Simulation summary

indium gallium oxide (amorphous, 1 In per 5 Ga), O vacancy (charge +1; the missing O was bonded to 1 In and 2 Ga; nearest metals Ga at 1.5 Å, Ga at 2.0 Å, In at 2.5 Å, Ga at 3.3 Å and Ga at 3.6 Å) by HSE06 on r2SCAN geometries (remark: not checked against measurements; a learned potential made the glass; this form is never the stable one in HSE06) → RMS field spread σB of the whole In, Ga and H EPR hyperfine pattern about its center of gravity 56.0 mT, standard deviation of the full EPR spectrum due to In, Ga and H hyperfine splittings excluding the largest-contributing nucleus 26.2 mT, participation ratio (PR) of the spin density as a fraction of a roughly 180-atom cell 0.039
TiN(001)/wz-Al₀.₆₇Sc₀.₃₃N(0001)/TiN(001) stack in short circuit, film thickness 8 cation planes, less abundant cation ordered in zigzag chains, rock-salt-structured TiN strained in-plane to match the film, atomically sharp interfaces, single-domain state by r2SCAN+rVV10 (remark: not checked against measurements) → lowest eigenvalue of the in-plane strain tensor of the electrode matched to the film (tension positive) -5.6 %, maximum in-plane principal strain applied to the electrode to match the film (positive for tension) -1.4 %
gas-phase dissociation GaMe2(OH) → GaMe(OH) + CH3 by r2SCAN-D4//ωB97X-D3(BJ) (remark: not checked against measurements) → bond strength (BDE, 0 K) 2.91 eV
the third transition state in the aqueous cleavage of the Zn-O bond of Zn(OH)(H2O)2-OZn(OH)(H2O)2 (a cluster model of an oxide of In, Ga, Zn or Sn, such as IGZO or ITO) by H2PO4⁻, 3 further explicit waters, etchant at 1 mol/L, a path on which the metal first binds the new group; at this point: Zn-O breaks by ωB97M-V/SMD//B3LYP-D4 → WBI of the Zn–O bond to the leaving group 0.03, charge of the central Zn in Knizia's intrinsic atomic orbital scheme 1.56 e, intrinsic atomic orbital (IAO) charge of the departing oxygen -1.08 e
scission of the Si–N bond in a corner Si(OH)-NH moiety of the Si₄(NH)₆ cage, a molecular model of silicon nitride with H substituents at the remaining corners, by aqueous F⁻, plus 3 explicit H2O, etchant conc. 1 M, proceeding associatively by ωB97M-V/SMD//B3LYP-D4 (remark: this method missed its lab check) → Gibbs free energy of the reactant complex relative to the separated reactants at 25 °C 16.0 kJ mol⁻¹, ΔG‡(TS1) vs. separated reactants (Si–F formation, 25 °C) 47.3 kJ mol⁻¹, ΔG for forming the first intermediate, an adduct, from the separate reactants at 25 °C 33.2 kJ mol⁻¹, Gibbs free energy of the second transition state (H transfer) relative to the separated reactants at 25 °C 51.8 kJ mol⁻¹, Gibbs free energy change from the separated reactants to the second intermediate, an adduct, at 25 °C 42.5 kJ mol⁻¹, Gibbs free energy of TS3 (Si-N bond cleavage) relative to the separated reactants at 25 °C 45.5 kJ mol⁻¹
alpha-quartz silica, complex formed by Ga substituting for Si and P substituting for Si, charge -1, spin 1/2, about C1 symmetry, nucleus: O with 1 Si at 1.61 Å and 1 P at 1.70 Å, 1.7 Å from the atom with the most spin by HSE06 hybrid DFT (remark: this charge is never the stable one) → net p-electron spin within the atom's projector augmented-wave sphere 0.126 electrons
reaction 3 IrCp(CO)2(g) + 5 SiH3N(CH3)2(g) → Ir3Si5(s) + 4 CpH(g) + 5 HCN(g) + 6 CO(g) + 31/2 H2(g) by ωB97M-V with measured sublimation enthalpies and rev-vdW-DF2's formation energy of the solid (remark: this method missed its lab check) → reaction enthalpy at 298 K 8.41 eV
O-deficient, Al-doped monoclinic Hf₀.₅Zr₀.₅O₂ (P21/c), 6.25% of cation sites holding Al and 1.56% of O sites empty for charge neutrality, Hf₁₅Zr₁₅Al₂O₆₃ SQS supercell, one configuration, matched to the polar phase's (001) plane at +3% biaxial strain, own lowest-energy orientation by r2SCAN meta-GGA (remark: not checked against measurements) → minimum pseudocubic lattice parameter 5.099 Å, middle pseudocubic lattice parameter 5.181 Å, longest pseudocubic lattice parameter 5.418 Å
polar orthorhombic (Pca21) Hf0.5Zr0.5O2 with La on 3.12% of the cation sites, Y on 3.12% of the cation sites and compensating vacancies on 1.56% of the O sites, stress-free, one quasi-random Hf15Zr15LaYO63 cell, uniform polarization reversal through the tetragonal structure by HSE06 on r2SCAN+rVV10 geometries (remark: not checked against measurements) → barrier height for polarization switching 50.5 meV per formula unit
gaseous GeHBr3, name: tribromogermane by binary-encounter-Bethe (BEB) theory on Hartree-Fock orbitals with an ωB97M-V threshold (remark: not checked against measurements) → maximum of the total ionization cross section σ_ion(E) for electron collisions 14.7 Å², position of the maximum in the electron ionisation cross-section 62 eV
HfSiO₄-on-silicon system with (001) substrate orientation, Si dangling bond (backed by three Si) (charge +1; 1.0 Å into the Si from the interface; nearest its centre are Si at 0.0 Å, Si at 2.3 Å and Si at 2.3 Å) in a stack by PBEsol on HSE06 geometries (remark: atoms' shifts narrowly missed their lab check; one small model of the interface) → initial-state contribution to the defect-induced Si 2p binding-energy shift of an atom 3.5 Å from the defect's center 0.34 eV, initial-state contribution to the defect-induced Si 2p binding-energy shift of an atom 3.6 Å from the defect's center 0.32 eV, initial-state contribution to the defect-induced Si 2p binding-energy shift of an atom 3.7 Å from the defect's center 0.31 eV, defect-induced initial-state Si 2p binding-energy shift averaged over 2 atoms 4.0 Å from the defect center (lower-valued of 2 site types at that distance) 0.30 eV, defect-induced Si 2p XPS binding energy shift in the initial-state approximation, averaged over the 2 atoms forming the higher-valued of 2 sets located 4.0 Å from the center of the defect 0.38 eV, initial-state contribution to the defect-induced O 1s binding-energy shift of an atom 4.1 Å from the defect's center 0.36 eV
Si₃N₄-on-silicon system with (111) substrate orientation, Si atom (bonded to 4 N at 1.72 to 1.79 Å; 1.3 Å into the amorphous Si3N4 from the interface) in a stack by PBEsol ΔSCF on HSE06 geometries (remark: atoms' shifts narrowly missed their lab check; one small model of the interface; the frozen core made Si's shifts 12% too large in test molecules; includes this model's interface dipole) → ΔEB(Si 2p) referenced to the average line position inside the silicon 2.34 eV, initial-state shift ΔEB of the Si 2p level relative to its mean in the interior of the silicon 1.36 eV, ΔBE(Si 2p) from final-state screening (vs. silicon interior average) 0.98 eV